{"formula": "tetragonal (P42/nmc) ZrO2 with Si on 6.25% of the cation sites", "case": "clamped to the polar phase's (111) plane at -3% biaxial strain, in its own lowest orientation, one quasi-random Zr30Si2O64 cell", "xc": "r2SCAN+rVV10", "remark": "this method missed its lab check; the tetragonal cell is distorted, and is tetragonal only on average", "energy relative to the antipolar Pbca film [meV per formula unit]": -94.5}
{"formula": "tetragonal (P42/nmc) HfO2 with Al on 6.25% of the cation sites and compensating vacancies on 1.56% of the O sites", "case": "clamped to the polar phase's (111) plane at -3% biaxial strain, in its own lowest orientation, one quasi-random Hf30Al2O63 cell", "xc": "HSE06 on r2SCAN+rVV10 geometries", "remark": "the same calculation in r2SCAN+rVV10 missed its lab check; the tetragonal cell is distorted, and is tetragonal only on average", "energy relative to the antipolar Pbca film [meV per formula unit]": -65.3}
{"formula": "t-ZrO₂:Al (P42/nmc) with 6.25% Al on the cation sublattice and 1.56% charge-compensating V_O on the O sublattice", "case": "polar-phase (111) in-plane lattice, ε∥ = -3%, this phase in its lowest-energy epitaxial orientation, single quasirandom Zr₃₀Al₂O₆₃ supercell", "xc": "PBEsol", "remark": "the same calculation in r2SCAN+rVV10 missed its lab check", "energy relative to the antipolar Pbca film [meV per formula unit]": -45.4}
{"formula": "t-ZrO₂:Gd (P42/nmc) with 6.25% Gd on the cation sublattice and 1.56% charge-compensating V_O on the O sublattice", "case": "polar-phase (111) in-plane lattice, ε∥ = -3%, this phase in its lowest-energy epitaxial orientation, single quasirandom Zr₃₀Gd₂O₆₃ supercell", "xc": "LDA", "remark": "the same calculation in r2SCAN+rVV10 missed its lab check; the tetragonal cell is distorted, and is tetragonal only on average", "energy relative to the antipolar Pbca film [meV per formula unit]": -54.3}